Calculated properties

Al₆C₃As₂ (R3̄m, no. 166) | PBE+D3(BJ) | near-Fermi-level density of states (DOS, window half-width ≈ 0.4 eV): 0.134 states/eV per atom
MoS3 (Imma) | PBEsol | near-Fermi-level density of states (DOS, window half-width ≈ 0.4 eV): 0.630 states/eV per atom
monoclinic Nb₆C₅ | LAK | near-Fermi-level density of states (DOS, window half-width ≈ 0.4 eV): 0.327 states/eV per atom
Cu₂Mg₂SiGeO₈ (Imm2, no. 44), (100) plane strained biaxially by +3.6%, remaining dimensions unchanged | PBEsol | near-Fermi-level density of states (DOS, window half-width ≈ 0.4 eV): 0.330 states/eV per atom | spin polarization near the Fermi level: -71.88 % | largest single-site spin moment (m_max): 0.575 Bohr magnetons | half-trace of the in-plane stress tensor (compression negative): 12.84 GPa
Ge4S5Se3 (P3m1), +3.6% shear strain between [1-100] and [0001] | PBE+D3(BJ) | near-Fermi-level density of states (DOS, window half-width ≈ 0.4 eV): 0.185 states/eV per atom | elastic strain energy: 0.858 meV/atom | shearing stress (τ): 0.360 GPa
ScLiN₂Br₂ (P2₁/c, no. 14), constrained to the LiScN₂Cl₂ lattice | PBEsol | near-Fermi-level density of states (DOS, window half-width ≈ 0.4 eV): 0.350 states/eV per atom
Ta₃Ti₃C₄N₂ (P4mm, no. 99), shear strain of +3.6% between the [110] and [001] directions | PBE | near-Fermi-level density of states (DOS, window half-width ≈ 0.4 eV): 0.359 states/eV per atom | elastic strain energy: 7.276 meV/atom | shearing stress (τ): 6.051 GPa
Pt | PBE (remark: doubtful) | near-Fermi-level density of states (DOS, window half-width ≈ 0.4 eV): 1.555 states/eV per atom
SnWS₄ (P3̄m1, no. 164), constrained to the WReS₄ lattice | r2SCAN | near-Fermi-level density of states (DOS, window half-width ≈ 0.4 eV): 0.199 states/eV per atom
Nb₂Ti₄C₃N₃ (Pm, no. 6), (001) plane strained biaxially by +1.6%, remaining dimensions unchanged | PBE | near-Fermi-level density of states (DOS, window half-width ≈ 0.4 eV): 0.347 states/eV per atom
CdCu₅O₆ (Cm, no. 8) | PBEsol | near-Fermi-level density of states (DOS, window half-width ≈ 0.4 eV): 0.509 states/eV per atom
Nb₂SnPb₃O₉ (P4/mmm, no. 123) | r2SCAN | near-Fermi-level density of states (DOS, window half-width ≈ 0.4 eV): 0.283 states/eV per atom
Sn₃TaSe₈ (P2/m, no. 10) | LDA (VWN) | near-Fermi-level density of states (DOS, window half-width ≈ 0.4 eV): 0.236 states/eV per atom
W₂Nb₂S₇Se (Pm, no. 6) | GFN1-xTB (tight binding) (remark: doubtful: this method may have relaxed the cell to another structure than the given one) | near-Fermi-level density of states (DOS, window half-width ≈ 0.4 eV): 0.535 states/eV per atom
SnSeS (P-3m1) | rev-vdW-DF2 | near-Fermi-level density of states (DOS, window half-width ≈ 0.4 eV): 0.428 states/eV per atom
W2Mo2Ge3Si5 (Pm), +1% uniaxial strain along [010] | LDA (remark: doubtful: the average over energy may be far from the value at the Fermi level itself, and can even change the other way) | near-Fermi-level density of states (DOS, window half-width ≈ 0.4 eV): 0.172 states/eV per atom
Ti₂Zr₃HfN₆ (Cm, no. 8) | r2SCAN | near-Fermi-level density of states (DOS, window half-width ≈ 0.4 eV): 0.377 states/eV per atom
Si₆Ge₃CSn₂ (Cm, no. 8), (001) plane strained biaxially by -0.75% | PBE | near-Fermi-level density of states (DOS, window half-width ≈ 0.4 eV): 0.133 states/eV per atom | elastic strain energy: 1.161 meV/atom | half-trace of the in-plane stress tensor (compression negative): -1.047 GPa
WVS2Se2 (P3m1) | PBEsol | near-Fermi-level density of states (DOS, window half-width ≈ 0.4 eV): 0.342 states/eV per atom | spin polarization near the Fermi level: -16.51 % | largest single-site spin moment (m_max): 0.630 Bohr magnetons
C14 Laves phase Li₂Ca (P6₃/mmc, no. 194) | PBE | near-Fermi-level density of states (DOS, window half-width ≈ 0.4 eV): 0.711 states/eV per atom
CuNi4FeS8 (F-43m), -1% uniaxial strain along [111] | PBEsol | near-Fermi-level density of states (DOS, window half-width ≈ 0.4 eV): 0.577 states/eV per atom | elastic strain energy: 0.556 meV/atom | uniaxial normal stress (compression negative): -1.177 GPa
AgRu₃S₃ (P6₃/m, no. 176) | SCAN | near-Fermi-level density of states (DOS, window half-width ≈ 0.4 eV): 0.751 states/eV per atom
GaIn₆Sb₇ (R3m, no. 160), (0001) plane strained biaxially by -0.8% | revPBE (remark: doubtful) | near-Fermi-level density of states (DOS, window half-width ≈ 0.4 eV): 0.039 states/eV per atom
Mo₂Nb₂Se₅Te₃ (Pm, no. 6), -0.8% strain applied along the [001] axis | LDA | near-Fermi-level density of states (DOS, window half-width ≈ 0.4 eV): 0.429 states/eV per atom
ordered W₀.₂₅Mo₀.₇₅ (C2/m, no. 12), atomic ordering with R3̄m symmetry | TPSS | near-Fermi-level density of states (DOS, window half-width ≈ 0.4 eV): 0.600 states/eV per atom
HfZr2TaSe8 (C2/m), +2.4% shear strain between [001] and [010] | PBE+D3(BJ) (remark: doubtful) | near-Fermi-level density of states (DOS, window half-width ≈ 0.4 eV): 0.284 states/eV per atom
VMo3S8 (Imm2) | r²SCAN+rVV10 (remark: doubtful) | near-Fermi-level density of states (DOS, window half-width ≈ 0.4 eV): 0.230 states/eV per atom
Ti₅HfN₆ (C2/m, no. 12), +1.6% strain applied along the [100] axis | AM05 | near-Fermi-level density of states (DOS, window half-width ≈ 0.4 eV): 0.396 states/eV per atom
Ta4MnS8 (P63/mmc), +3% shear strain between [1-100] and [11-20] | PBEsol (remark: not the ground state) | near-Fermi-level density of states (DOS, window half-width ≈ 0.4 eV): 0.383 states/eV per atom | spin polarization near the Fermi level: 24.94 % | largest single-site spin moment (m_max): 3.187 Bohr magnetons | elastic strain energy: 3.691 meV/atom | shearing stress (τ): 2.331 GPa [experiment: unstrained Mn0.25TaS2 (alloy): ordered moment 4.2 μB (for Mn, 4.2 K)]
RuCoPd2Si8 (P4mm), -1.5% biaxial strain in the (001) plane | PBEsol | near-Fermi-level density of states (DOS, window half-width ≈ 0.4 eV): 0.299 states/eV per atom | elastic strain energy: 2.465 meV/atom | half-trace of the in-plane stress tensor (compression negative): -1.567 GPa
NiAs-type CrSb, initial space group P63/mmc | r2SCAN | near-Fermi-level density of states (DOS, window half-width ≈ 0.4 eV): 0.414 states/eV per atom | spin polarization near the Fermi level: 63.41 % | largest single-site spin moment (m_max): 3.327 Bohr magnetons [experiment: ordered moment 2.7 μB (for Cr, 298 K, neutron diffraction)]
W₃HfC₂ (P6₃/mmc, no. 194) | WC | near-Fermi-level density of states (DOS, window half-width ≈ 0.4 eV): 0.724 states/eV per atom